clean (100) surface of TiN, reaction Ru(C6H6)(chd) → Ru(chd)* + C6H6* (Ru(C6H6)(chd) = (benzene)(1,3-cyclohexadiene)ruthenium) at a full inhibitor layer of butanethiol (bound by BuSH → C4H9S* + ½ H2; 5.6 per nm²), less one molecule per cell,, lateral cell area: 1.78 nm² by r²SCAN+rVV10 (remark: not checked against measurements; from a constrained structure, not a true saddle; its electronic state is in doubt; the inhibitors move aside, over an unknown barrier; the reference layer relaxed to a lower form) -> transition-state level, with the zero of energy at the separated reactants 3.71 eV, activation energy Ea referenced to the adsorbed state 4.33 eV, ETS(inhibited) − ETS(uninhibited), each at its best site 4.68 eV